DFT results

Mn2Ti3AlS8 (space group R-3m) by PET-OMat-S (machine-learned potential) -> bulk modulus 73 GPa
Ge2BiSc3Te8 (space group Pm), uniaxial [010] strain of +1% by DFT (LDA) -> calculated band gap 0.00 eV
GeHgS2 (space group P3m1) by DFT (r2SCAN) -> density 5.895 g/cm³, mean distance to the nearest neighbour 2.659 Å, lattice constant a 3.412 Å, lattice constant c 9.424 Å, mean distance from the Ge site to its 6 nearest neighbours 2.409 Å
Y6As2P3Te (space group C2/m), in the unit cell of La6As2P3Te by DFT (PBEsol) -> mean distance to the nearest neighbour 2.952 Å, mean distance from the Y site to its 6 nearest neighbours 3.048 Å